1. Sb₂AsS₂ [C2/m, No. 12], (110) surface plane, 3.7 Å film: r2SCAN meta-GGA electron affinity 4.89 eV
2. rock-salt lead telluride, (001) surface plane, 12.9 Å film: HSE06 hybrid DFT (remark: doubtful: the k-points may have missed a band edge, or a crossing of bands) electron affinity 3.27 eV [observed: PbTe (Fm-3m): electron affinity 4.6 eV]
3. ordered Sn₀.₅Ge₀.₅O₂ [Cmmm, No. 65], (100) surface plane, 9.7 Å film: WC electron affinity 7.33 eV
4. Ba3ZnP2S [P4/mmm], (110) surface, 9.9 Å film: DFT (PBEsol) electron affinity 2.17 eV
5. BiSbSe₃ [R3m, No. 160], isolated sheet, 2 layers: HSE06 hybrid DFT (remark: doubtful) electron affinity 4.97 eV
6. HfNF [P1̄, No. 2], (001) surface plane, 5.3 Å film: DFT (PBE) electron affinity 2.90 eV
7. ordered Ga₀.₅Al₀.₅N [Pmc2₁, No. 26], (010) surface plane, 16.3 Å film: DFT (PBE) electron affinity 3.46 eV
8. ordered Hf₀.₅Ti₀.₅Se₂ [I4₁/amd, No. 141], (110) surface plane, 6.2 Å film: DFT-LDA electron affinity 5.30 eV
9. wurtzite gallium phosphide [P6₃mc, No. 186], (112̄0) surface plane, 7.7 Å film: RPBE+D3 electron affinity 3.55 eV [observed: GaP (cubic, F-43m): electron affinity 4 eV]
10. YScN2 [C2/m], (010) surface, 6.6 Å film: DFT-LDA electron affinity 2.14 eV
11. Si₂N₂O (disilicon dinitride oxide) [Cmc2₁, No. 36], (010) surface plane, 11.0 Å film: RPBE electron affinity 3.15 eV
12. SrAgSeF [P4/nmm, No. 129], (100) surface plane, 10.5 Å film: DFT (PBE) electron affinity 3.12 eV
13. ScInAlN₃ (scandium indium aluminum nitride) [P3m1, No. 156], (112̄0) surface plane, 9.4 Å film: DFT-LDA electron affinity 4.50 eV
14. cadmoselite (cadmium selenide), (101̄0) surface plane, 3.8 Å film: HSE06 hybrid DFT electron affinity 3.53 eV [observed: CdSe (hexagonal, P63mc): electron affinity 4.95 eV]
15. LiBO₂ (lithium metaborate) [P2₁/c, No. 14], (010) surface plane, 4.4 Å film: DFT (PBEsol) electron affinity 2.12 eV
16. ordered Sn₀.₅Ge₀.₅S [Cm, No. 8], (010) surface plane, 5.9 Å film: DFT-LDA electron affinity 4.04 eV